Simulation summary

Heusler Ni₂HfAl (Fm3̄m) by r2SCAN -> net moment 0.00 μB per atom
strontium manganese ruthenium oxide (Sr₂MnRuO₆) (I4/mmm) by r2SCAN -> net moment 0.00 μB per atom
rock-salt ScSb (Fm-3m) by r2SCAN+rVV10 -> net moment 0.00 μB per atom
Ca₃Mg₂N₃I (R3m) by PBE -> net moment 0.00 μB per atom
Li₄CuNCl₂ (Immm) by HSE06 -> net moment 0.00 μB per atom
lithium manganese hydride (Li₂MnH₄) (Fd3̄m) by r2SCAN -> net moment 0.00 μB per atom
cesium cobalt iron oxide (Cs₃Co₃FeO₈) (P4̄) by r2SCAN+U -> net moment 0.13 μB per atom
LuMgNi4 (F-43m) by PBEsol -> net moment 0.00 μB per atom
lithium iron phosphide (Li₃FeP₂) (Pn3̄m) by PBE -> net moment 0.00 μB per atom
cadmium manganese iron oxide (CdMn₄Fe₃O₁₂) (Im3̄) by r2SCAN -> net moment 0.00 μB per atom
Rb₃AsTe₃ (P1̄) by r2SCAN+rVV10 -> net moment 0.00 μB per atom
InI₂Br (P1) by r2SCAN+rVV10 -> net moment 0.00 μB per atom
niobium zinc carbide (Nb₂ZnC) (P6₃/mmc) by r2SCAN -> net moment 0.00 μB per atom
rubidium sodium beryllium fluoride (RbNaBe₂F₆) (I4/mmm) by r2SCAN -> net moment 0.00 μB per atom
rhenium palladium silicide (Re₃PdSi₄) (R3) by r2SCAN -> net moment 0.00 μB per atom
ordered Hg₀.₅Zn₀.₅F₂ (Cmmm) by r2SCAN -> net moment 0.00 μB per atom
silver cadmium fluoride (AgCdF₄) (C2/m) by r2SCAN -> net moment 0.00 μB per atom
titanium nickel phosphide (TiNiP) (P6̄2m) by r2SCAN -> net moment 0.15 μB per atom
MnGeTe₂ (Pmn2₁) by r2SCAN+rVV10 -> net moment 0.00 μB per atom
K₃Mn₂P₂F (P4/nmm) by r2SCAN -> net moment 0.00 μB per atom
K₂Mn₂(SO₄)₃ (P2₁2₁2₁) by r2SCAN+U -> net moment 0.00 μB per atom
bismuth zinc oxide (Bi₂ZnO₆) (P4₂/mnm) by r2SCAN -> net moment 0.00 μB per atom
intermetallic NbW₈Cr (P4/mmm) by r2SCAN -> net moment 0.00 μB per atom
strontium zinc oxysulfide (P6₃mc) by r2SCAN -> net moment 0.00 μB per atom
barium indium lead hydride (BaInPbH) (P3m1) by r2SCAN -> net moment 0.00 μB per atom
α-chromium tetrafluoride (P4₂/mnm) by r2SCAN+U+rVV10 -> net moment 0.00 μB per atom
Pd(OH)₂ (C2) by r2SCAN -> net moment 0.00 μB per atom
Mg₃O(CN₂)₂ (R3m) by r2SCAN -> net moment 0.00 μB per atom
TlLu2SCl5 (P-1) by PBE -> net moment 0.00 μB per atom
tantalum aluminum germanide (Ta₄AlGe) (I422) by PBE -> net moment 0.00 μB per atom
intermetallic Gd₂RhPd₃Sn₂ (Pn3̄m) by PBE -> net moment 0.00 μB per atom
HfTa4C5 (C2/m) by r2SCAN -> net moment 0.00 μB per atom